tetragonal Cd3SSe2 (I-4m2, #119), (100) facet, 6.5 Å film
functional: r2SCAN
ionization potential: 5.91 eV

rhombohedral CdHgSSe (R3m, #160), (11-20) facet, 4.2 Å film
functional: PBEsol
ionization potential: 5.63 eV

rhombohedral BiSbSe3 (R3m, #160), free-standing 2D crystal, 3 layers
functional: PBE+D3
remark: doubtful
ionization potential: 5.35 eV

InGa3As2Sb2 (P3m1), (11-20) surface, 8.6 Å film
functional: r2SCAN
ionization potential: 5.10 eV

monoclinic SnSi2N4 (P21/m, #11), (010) facet, 6.1 Å film
functional: PBEsol
ionization potential: 5.95 eV

TiO2 (Pnma), (010) surface, 3.7 Å film
functional: PBEsol
ionization potential: 7.84 eV
lab value: TiO2 (phase not stated): ionisation energy = 7.3 eV

Fe2P-type BaCl2, (10-10) facet, 20.8 Å film
functional: PBEsol
ionization potential: 6.84 eV

monoclinic ordered Mg0.5Cd0.5Cl2 (C2/m, #12), free-standing 2D crystal, 2 layers
functional: HSE06
ionization potential: 8.86 eV

rhombohedral ordered HgS0.6Se0.4 (R3m, #160), (11-20) facet, 4.2 Å film
functional: LDA
ionization potential: 5.51 eV

rhombohedral CdIn4As4S (R3m, #160), (11-20) facet, 4.3 Å film
functional: PBE
ionization potential: 5.19 eV

cubic SiS2 (Pa-3, #205), (001) facet, 8.5 Å film
functional: HSE06
remark: doubtful: the cells may differ in a second way, such as a distortion that only some of them made, so their differences needn't come from the stated change
ionization potential: 5.68 eV

orthorhombic ordered InBr0.5I0.5 (Amm2, #38), (110) facet, 9.8 Å film
functional: r2SCAN
ionization potential: 4.92 eV